When Ba2SiO4 (P21/m) (-1.2% biaxial strain in the (100) plane) is calculated with PBEsol+D3(BJ) (remark: doubtful), the reciprocal of the direction-averaged inverse hole effective mass is 4.934 m_e.

When S1 Se5 Sn1 Zr2 (P3m1, no. 156) is calculated with rev-vdW-DF2, the cell volume per atom is 25 Å³ per atom.